With DD-PBE0 on HSE06 geometries, we obtain for Be on Al's site next to Ge on Al's site in wurtzite AlN (space group P63mc) (charge -1, spin 1/2, about Cs symmetry, nucleus: Al with 4 N at 1.89 to 1.91 Å, 2.94 Å from the atom with the most spin, mean of 2 alike, the lower in isotropic coupling's size of 2 such) (remark: this charge is never the stable one) a quadrupole coupling constant CQ(²⁷Al) of -2.60 MHz and a N↑ − N↓ in the atom's Voronoi cell of 0.001 electrons.
With r²SCAN on HSE06 geometries, we obtain for an Ir substitutional on Al in α-Al2O3 (space group R-3c) (charge +2, spin 1, about C1 symmetry, nucleus: Al with 6 O at 1.79 to 2.12 Å, 2.89 Å from the atom with the most spin) a quadrupole coupling constant CQ(²⁷Al) of -3.88 MHz and a N↑ − N↓ in the atom's Voronoi cell of 0.004 electrons.